First-principles data

compound & symmetry & case & theory & calculated E$_{LUMO}$ − E$_{HOMO}$ [eV] \\
\hline
Ag2HgSiSe2Te2 & C2 & neutral Cu interstitial, 32-atom cell & PBEsol & 0.000 \\
hexagonal molybdenum disilicide & - & Mg$_\text{Si}$, on 1 of 18 sublattice sites & r2SCAN & 0.000 \\
Mo$_{3}$WS$_{2}$Te$_{6}$ & Imm2 & neutral W$_\text{i}$, 24-atom supercell & HSE06 & 0.000 \\
V4O3F5 & Imm2 & - & SOGGA & 0.064 \\